DFT results

r2SCAN + T-matrix and Boltzmann transport predicts that Se on N's site in wurtzite GaN [P63mc] (charge +1, no free-carrier scattering, 1e20 defects/cm³, averaged over directions) (remark: this method missed its lab check on dopants that give free carriers; the defect's scattering is probably a little low) has a κ<sub>L</sub> reduction at 300 K of 49 % and an added lattice thermal resistivity Δ(1/κ<sub>L</sub>) at 300 K of 4.0 m K/kW.
HSE06 on r2SCAN geometries predicts that an O atom (neighbours Ga at 1.84 Å (which has 4 O), Ga at 1.88 Å (3 O), Ga at 2.18 Å (5 O); 2.96 Å from the defect) at an O vacancy (charge +1; the missing O was bonded to 3 Ga; nearest metals Ga at 1.7 Å, Ga at 1.9 Å, Ga at 2.2 Å, Ga at 3.4 Å and Ga at 3.5 Å) in amorphous phase of In-Ga-Zn-O with 1:3:2 cation stoichiometry (remark: a learned potential made the glass; this form is never the stable one in HSE06) has a s-projected atomic spin population (PAW sphere) of 0.006 electrons and a p-orbital spin population in the atom's PAW sphere of 0.089 electrons.
hybrid DFT (HSE06) predicts that the Au adatom on free-standing penta-PdS<sub>2</sub> monolayer (remark: a hybrid suits the metal reservoir poorly; not checked against measurements) has a neutral defect formation energy referenced to fcc Au of 2.37 eV.
rev-vdW-DF2//r2SCAN+rVV10 gives the etch reaction NiCl2(s) + 2 HBr(g) → NiBr2(g) + 2 HCl(g) of bulk solid NiCl<sub>2</sub> [R-3m] (remark: only r2SCAN+rVV10 has a lab check's verdict) an overall energy of reaction per atom etched of 1.71 eV.
PBEsol ΔSCF on r2SCAN+rVV10 geometries predicts that a C atom (bonded to 3 H and Hf, and to 2 Mo of the surface) of intact adsorbed HfCp2Me2 on Mo(110), with half a layer of O in threefold hollows (2×1) (coverage 0.89 per nm²) (remark: not checked against measurements; at best metastable, as a reacted form is lower) has a core-level C 1s binding-energy shift (relative to C bonded to 3 H and Hf in gaseous HfCp2Me2, after adding the adsorbate-free surface's work function) of 1.16 eV.
r2SCAN+rVV10 predicts that a C atom (in C2H4; bonded to 2 H and C, and to Si of the surface; one of 2 alike) of reacted C2H4 (inserted into a surface Si-Si bond) on Si(100)-(2×1), with one Cl on each dimer atom (coverage 0.85 per nm²) (remark: other products may be lower) has a length of the shortest carbon–hydrogen bond of 1.09 angstrom, a longest C–H bond length of 1.10 angstrom, a bond distance R(C–C) of 1.51 angstrom, a length of the C-Si bond to the substrate of 1.87 angstrom and a height z (z = 0 at the top heavy atom of the adsorbate-free surface) of -0.3 angstrom.
r2SCAN-D4//ωB97X-D3(BJ) gives the reaction ReI<sub>5</sub>(g) + e⁻ → ReI<sub>4</sub>(g) + I⁻(g) (remark: not checked against measurements) a thermochemical threshold at 0 K of -1.46 eV.
DFT (r2SCAN) gives the H–H complex (H<sub>i</sub>–H<sub>i</sub>) in 4H-SiC (4H polytype, charge 0, C3v symmetry, local vibrational mode: the 3rd highest of 3, mainly a rattling of the whole H2 molecule) a harmonic vibrational frequency of 1015 1/cm.
rev-vdW-DF2//r2SCAN+rVV10 predicts that a neutral B atom on C's site in 4H-SiC(000-1):H (0.98 nm² cell) (remark: r2SCAN+rVV10 missed its lab check) has a segregation energy from the fifth atomic layer to the top atomic layer (negative if favourable) of -0.24 eV, an E<sub>seg</sub> (atomic layer 5 → 3, negative if favorable) of -0.02 eV and a segregation energy from the fifth atomic layer to the top atomic layer, with that site's H gone to the gas as ½ H2 (negative if favourable) of 0.79 eV.
ωB97M(2)//PBE0-D3(BJ) gives the gas-phase reaction [GaCl2Br]2 → 2 GaCl2Br a ΔH<sub>diss</sub>(298 K) of 93.8 kJ mol⁻¹.
ωB97M-V//ωB97X-D3(BJ) gives electron-impact cracking of IrOBr<sub>3</sub> gas to IrBr<sub>3</sub>⁺ + O + 2e⁻ (remark: not checked against measurements; a ground state's spin is unsure) a thermochemical threshold at 0 K of 13.08 eV.
optB88-vdW//rev-vdW-DF2 predicts that the reaction Ru(acac)2(CO)2* + H* → Ru(acac)(CO)2* + Hacac* on Ru(0001) precovered with 5.0 H per nm² (1.59 nm² cell, Hacac: acetylacetone (enol), acac: acetylacetonate) (remark: the same calculation in rev-vdW-DF2 missed its lab check on clean surfaces' barriers; the search may have missed a lower arrangement of the layer; only an estimate, as no saddle converged; the clean surface's cell may differ in width; the clean surface's value is doubtful) has a transition-state energy relative to that on the clean surface, both referenced to the gas phase of 0.44 eV.
rev-vdW-DF2//PBE0-D3(BJ) gives the gas-phase reaction Al(CH2CHCH2)(N(CH3)2)2 → Al(CH2CHCH)(N(CH3)2) + HN(CH3)2 (remark: the same calculation in ωB97M-V missed its lab check on main-group barriers; the saddle lies below the separated products) a ΔH‡_298 (single step) of 137.1 kJ mol⁻¹.
B3LYP-D4/C-PCM predicts that the first intermediate in HF-induced Si–Ge bond rupture in water for a SiH<sub>2</sub>(OH)–Ge(SiH<sub>3</sub>)<sub>3</sub> cluster representing SiGe (3 further explicit waters, etchant at 1 mol/L, associative path; at this point: adduct) has a length of the Si–Ge bond to the leaving group of 2.593 angstrom, a length of the new Si-F bond of 1.753 angstrom and an angle θ between the newly formed bond and the bond to the leaving group (LG) of 178 degrees.
HSE06 on r2SCAN geometries predicts that SiGe (F-43m) with Al replacing 3.7% of the Si atoms (8.7×10²⁰ cm⁻³) (ordered alloy, periodic array of neutral dopants, at the undoped r2SCAN lattice, no spin-orbit coupling) (remark: not checked against measurements) has a band velocity at the Fermi surface normalized to the undoped band's (corrected for the dopant array's band folding) of 1, a Bloch character of the unfolded band at the Fermi energy of 91 %, an Al contribution to the band at the Fermi level of 3.3 % and a host band weight on the substitution site before doping (at the Fermi surface) of 1.5 %.
r2SCAN+rVV10 predicts that antipolar orthorhombic (Pbca) ZrO2 with Ge on 12.5% of the cation sites, with the dopants filling adjacent cation planes in turn, normal to the polar phase's c axis (stress-free, Zr28Ge4O64 cell) has a mean atomic charge of Ge from Bader analysis of 2.51 e, a mean atomic charge of Zr from Bader analysis of 2.69 e and a mean atomic charge of O from Bader analysis of -1.33 e.